r²SCAN+rVV10 gives the etch step (*O)3Si(NH2) + HCl(g) → (*O)3SiCl + NH3(g) (HCl replacing NH2) on α-cristobalite SiO2(101) slab terminated by 4.9 single Si–OH groups per nm² of surface (1.63 nm² surface cell) (remark: a proton is already shared or passed in the adsorbed state) a zero-point energy correction to the adsorption energy prior to reaction of 0.16 eV.
r²SCAN+rVV10 gives the etch step (*Si)GeCl3 + H(g) → *Si• + GeHCl3(g) (H• breaking the last Ge-Si back bond, from the Ge side; once the site has reacted with 2 Cl2) on Si0.5Ge0.5(100)-2×1 with one Cl saturating the dangling bond of each dimer atom (at a site with one Ge that starts bonded to Cl at 2.18, Cl at 2.18, Cl at 2.20, Cl at 2.77 and Si at 2.53 Å, whose 2.53 Å bond breaks, 1.22 nm² cell) (remark: includes the strain of a crowded layer; one random arrangement of the alloy) a zero-point energy correction to the adsorption energy prior to reaction of 0.01 eV.
r²SCAN+rVV10 predicts that the reaction O-ZnEt* + H2O2 → O-Zn(OEt)* + H2O (oxidant's insertion; following O-H* + ZnEt2 → O-ZnEt* + C2H6; the grafted Zn is bonded to one O and one OH of the surface) on hydroxylated wurtzite ZnO(0001) with 5.6 bridging OH/nm² (1.08 nm² surface cell) (remark: the polar slab has an unscreened field) has a ZPE correction to the adsorption energy of the unreacted adsorbed state of 0.07 eV.
r²SCAN+rVV10 gives the reaction C2H4(g) → C2H4* (addition to dangling bonds; one C atom bonds to each site) at two top atoms that face each other across a trough (bare Si and bare Si) on H-terminated Si(110) except at the reaction site (1.25 nm² surface cell) (remark: one of the step's bonds has already formed) a ZPE correction to the adsorption energy of the unreacted adsorbed state of 0.00 eV.